Calculated properties

According to DFT-PBE, tetragonal Al2AsSb (P-4m2) (on the lattice of Ga2AsSb) has an average nearest-neighbor distance ⟨dNN⟩ of 2.566 angstrom and a ⟨dNN⟩ (Al site, 4-fold coordination) of 2.597 angstrom.

At the DFT-PBEsol level, tetragonal SrCuNiAs2 (I-4m2) (+2.25% biaxial strain in the (110) plane, other dimensions held) shows an average nearest-neighbor distance ⟨dNN⟩ of 2.585 angstrom, a min. Ni–1NN distance of 2.419 angstrom and a longest Ni–X distance (X = first-shell neighbor) of 2.419 angstrom.

According to DFT-PBEsol, a sheet of Sb6STe8 (+2.4% biaxial strain in its plane) has an average nearest-neighbor distance ⟨dNN⟩ of 2.995 angstrom, a vertical height h between the lowest and highest atoms of 7.088 angstrom, a min. Sb–1NN distance of 2.948 angstrom and a longest Sb–X distance (X = first-shell neighbor) of 3.137 angstrom.

According to DFT-r2SCAN, Mg2Zn3O5 (Imm2) (+3% biaxial strain in the (010) plane, other dimensions held) has an average nearest-neighbor distance ⟨dNN⟩ of 2.005 angstrom, a min. Mg–1NN distance of 2.002 angstrom and a longest Mg–X distance (X = first-shell neighbor) of 2.010 angstrom.

According to DFT-PBE, rhombohedral SiC4 (R3m) (+2% biaxial strain in the (0001) plane, other dimensions held) has an average nearest-neighbor distance ⟨dNN⟩ of 1.629 angstrom, a min. C–1NN distance of 1.528 angstrom and a longest C–X distance (X = first-shell neighbor) of 1.869 angstrom.

At the DFT-PBE level, Ta3AlC2 MAX phase (+2% uniaxial strain along [1-100], other dimensions held) shows an average nearest-neighbor distance ⟨dNN⟩ of 2.318 angstrom, a min. C–1NN distance of 2.199 angstrom and a longest C–X distance (X = first-shell neighbor) of 2.246 angstrom.

At the DFT-PBEsol level, tetragonal Ba2TiMnO6 (P4/mmm) (on the lattice of Sr2TiMnO6) shows an average nearest-neighbor distance ⟨dNN⟩ of 2.061 angstrom and a ⟨dNN⟩ (Ba site, 12-fold coordination) of 2.717 angstrom.

At the DFT-PBEsol level, rhombohedral NiRu (R-3m) (on the lattice of NiFe) shows an average nearest-neighbor distance ⟨dNN⟩ of 2.474 angstrom and a ⟨dNN⟩ (Ru site, 12-fold coordination) of 2.480 angstrom.